Ca2FeReO6(0 1 0) (P21/c), 11.1 Å film
functional: DFT (PBEsol)
remark: doubtful
net spin moment: 0.3 μB/atom

NiTa2F12 (P-1), 2D sheet, 2 layers
functional: HSE03
net spin moment: 0.1 μB/atom

Hf3RhCo2 (P4/mmm)
functional: N12
net spin moment: 0.2 μB/atom

FeMoO4Cl (P4/nmm), sheet, 2 layers
functional: rev-vdW-DF2
remark: not the ground state
net spin moment: 0.7 μB/atom